Crystal & Space group & System & Functional & Remark & ¹⁷⁷Hf HFC principal value A$_{ii}$ (lowest in magnitude) [MHz] & Intermediate-magnitude principal value of the ¹⁷⁷Hf hyperfine tensor [MHz] & Principal component of A(¹⁷⁷Hf) with the largest absolute value [MHz] \\
\hline
monoclinic HfO2 & P21/c & Nb on Hf's site next to Sn on Hf's site, charge -2, spin 1/2, about C1 symmetry, nucleus: Hf with 7 O at 2.05 to 2.23 Å, 3.39 Å from the atom with the most spin & HSE06 & hardly checked against measurements for such a metal; the isotropic part lacks core polarization & 14.9 & 15.5 & 16.2 \\